DFT results

| compound | symmetry | case | method | remark | result |
|---|---|---|---|---|---|
| α-krypton(II) fluoride | I4/mmm | under 2 GPa | vdW-DF2 | - | volume 17.5 Å^3/atom |
| Ce2HfO6 | P-3m1 | - | LDA | doubtful | CBM effective mass 3.97 mₑ |
| Pb2ZnWO6 (lead zinc tungstate) | I4/m | - | GAM | - | formation energy per atom -1.33 eV per atom |
| IrCr | P4/mmm | cell parameters taken from VIr | PBEsol | - | vt (polycrystal) 3.365 km/s; Debye temperature from elastic constants 466.1 K |